Calculated properties

- hafnium silicate (HfSiO4) [I4_1/amd], Bi_Hf, charge 0, spin 1/2, about D2d symmetry, nucleus: Bi with 8 O at 2.21 to 2.35 Å, part of the defect and with the most spin: PBEsol on HSE06 geometries Voronoi spin population of the atom 0.231 electrons
- HCOOH* → HCOO* + H* on EtCp-precovered Mo(110) (2.3 EtCp/nm²), supercell area of 1.75 nm²: harmonic transition-state theory on rev-vdW-DF2 (remark: this method missed its lab check on clean surfaces' barriers; any barrier to entering the layer is left out) log10(sr) at 300 °C, with sr the reactive sticking coefficient without blocking by the layer 0.0
- 4H-silicon carbide, P_C-Sc_Si pair, 4H polytype, charge +1, spin 1/2, on the quasi-cubic site of C and the quasi-cubic site of Si, about Cs symmetry, nucleus: C with 3 Si at 1.83 to 1.85 Å and 1 Sc at 2.07 Å, 3.68 Å from the atom with the most spin, mean of 2 alike: HSE (remark: rough, as it's sensitive to the k-mesh) ¹³C Fermi contact term a 1.80 MHz, dipolar ¹³C hyperfine coupling constant T (A∥ = a_iso + 2T) 2.12 MHz
- Si–N bond scission by aqueous HF/HCl in the SiN_x model cluster Si(NHSiH3)F2-NHSiH3, 3 extra explicit H2O, [preassociated etchant] = 1 M, associative mechanism: ωB97M-V/SMD//B3LYP-D4 (remark: this method missed its lab check) ΔGRC relative to isolated reactants (T = 25 °C) 28.3 kJ mol⁻¹, G(TS1) − G(separated reactants) for Si–F bond formation with H transfer at 25 °C 39.7 kJ mol⁻¹, relative free energy ΔG of the adduct IM1 at 25 °C (separated reactants taken as zero) -17.0 kJ mol⁻¹, Gibbs free energy of the second intermediate (adduct) relative to the separated reactants at 25 °C -16.7 kJ mol⁻¹, ΔG(separated reactants → TS2) at 25 °C with 2 H transfers in TS2 -1.1 kJ mol⁻¹, Gibbs free energy of the third intermediate (adduct) relative to the separated reactants at 25 °C -15.2 kJ mol⁻¹
- corundum (alumina), C_Al-Cl_O pair, ground-state configuration in each charge state: r²SCAN (remark: not checked against measurements) relaxation volume of the defect with charge 0 12.1 Å³, strain derivative of the formation energy in charge state 0 under tensile biaxial strain in the (001) plane -320 meV/%, strain sensitivity of the defect formation energy under [100] uniaxial tensile stress, signed minimum over orientations (q = 0) -158 meV/%, rate of change of the formation energy with uniaxial-stress tensile strain along [100], q = 0, highest value over orientations -71 meV/%
- Ni3Al [Pm-3m], randomly placed Al vacancies, 12.0 per 100 lattice sites, or 48% of the Al sites, begun with parallel moments: GGA-PBEsol (remark: any ferromagnetism of this host is weak, and may not be real; the lattice partly rebuilt itself on relaxing; a cell changed shape, which a film might not allow) Fermi-level DOS per atom 1.3 states/(eV atom)
- single N adatom on the adsorbate-free W-terminated WC(0001) face: RPBE (remark: the same calculation in r2SCAN+rVV10 missed its lab check on barriers) adatom migration barrier for hopping in the most favourable direction 0.982 eV
- O vacancy with added F near the interface of SiO2 on the polar faces of 4H-SiC (model 3), 0.8 Å into a-SiO2 from interface 1, SiO2/4H-SiC(0001) (Si face): TASK (remark: one site in one model; the passivant doesn't stay bonded at the defect; the same calculation in HSE06 missed its lab check) trap energy ET − EV for the 0/-1 transition, with EV of 4H-SiC 2.00 eV
- α-cristobalite SiO2(101) with 4.9 single silanols per nm², C atom (in C9H17N2O3Ti; bonded to H, O and 2 C; one of 2 alike) of the adsorbed product of the step O-Ti(C5H5)(NMe2)2* + O3 → O-Ti(NMe2)2(C5H5O3)* (earlier: TiCp(NMe2)3 binds at O-H and loses NMe2 as HNMe2), coverage 0.61 per nm²: r2SCAN ΔSCF on r2SCAN+rVV10 geometries (remark: not checked against measurements; the product may have lower forms) core-level C 1s binding-energy shift (relative to C bonded to H, 2 C and Ti in gaseous TiCp(NMe2)3) 2.23 eV, initial-state part of the C 1s shift (relative to C bonded to H, 2 C and Ti in gaseous TiCp(NMe2)3) 2.39 eV, final-state (screening) part of the C 1s shift (relative to C bonded to H, 2 C and Ti in gaseous TiCp(NMe2)3) -0.16 eV
- HfO2:Y (Pca2₁, Y on 12.5% of cation sites, 3.12% of O sites vacant for charge balance), dopants filling adjacent (010) cation planes in turn, relaxed lattice, Hf28Y4O62 simulation cell: LDA (remark: not checked against measurements) calculated E_gap (counting any defect levels) 3.80 eV
- amorphous In-Ga-Zn oxide (In:Ga:Zn = 1:2:1), O atom (bonded to 1 In and 3 Zn; 2.78 Å from the defect) at interstitial H (charge -1; as a hydroxyl; nearest metals Ga at 2.2 Å, Zn at 2.4 Å, Zn at 2.5 Å, Ga at 2.5 Å and Zn at 2.6 Å): LAK on r2SCAN geometries (remark: such values missed their lab check; a learned potential made the glass; metals trap two of the electrons, and in HSE06 such forms are almost never as stable as charge +1; includes a lasting rearrangement of the glass) oxygen-17 quadrupolar coupling C_Q -1.82 MHz
- a shorted capacitor of polar (Pca21) ZrO2 (001) between W(110) electrodes, 8 cation planes thick, bcc W strained to fit the film, abrupt single-domain model, polarization counted from cubic fluorite: RPBE on r2SCAN+rVV10 geometries (remark: not checked against measurements) out-of-plane electric field in the film (negative when opposite to the polarization) 1.9 MV/cm
- reaction Ni(iPr-amd)2* → Ni(CH3CH(CH3)NC(CH2)NCH(CH3)CH3)(iPr-amd)* + H* on Ni/Si-terminated NiSi(111) precovered with 1.3 N(CH3)2 per nm², 1.54 nm² cell, iPr-amd: N,N'-diisopropylacetamidinate: rev-vdW-DF2 (remark: this method missed its lab check on clean surfaces' barriers; the layer rearranges into a higher form than its reference, and a lower one may exist) Ea from the adsorbed reactant 1.12 eV
- the reaction Ir(C2H4)2(Cp)* → Ir(C2H4)(Cp)* + C2H4* on Si-terminated IrSi(011) (axes b < a < c): rev-vdW-DF2 (remark: this method puts whole depositions too far uphill) surface reaction energy ΔE, each adsorbate in its own cell -0.96 eV
- gaseous V(NtBu)F3, name: (tert-butylimido)trifluorovanadium: G0W0@ωB97X-D3(BJ)//ωB97X-D3(BJ) (remark: not checked against measurements) ionization energy of occupied level 7, counted from the highest, degenerate levels grouped 14.7 eV, ionization energy of occupied level 8, counted from the highest, degenerate levels grouped 15.0 eV, ionization energy of occupied level 9, counted from the highest, degenerate levels grouped 15.4 eV, ionization energy of occupied level 10, counted from the highest, degenerate levels grouped 15.7 eV, ionization energy of occupied level 11, counted from the highest, degenerate levels grouped 16.1 eV, ionization energy of occupied level 12, counted from the highest, degenerate levels grouped 16.5 eV
- β-silicon nitride [P6_3/m], Cd_Si, charge 0, spin 1, about Cs symmetry, nucleus: N with 2 Si at 1.64 to 1.66 Å and 1 Cd at 2.03 Å, 3.41 Å from the atom with the most spin, mean of 2 alike: r2SCAN on HSE06 geometries quadrupolar coupling constant CQ for nitrogen-14 -1.49 MHz, Voronoi spin population of the atom 0.070 electrons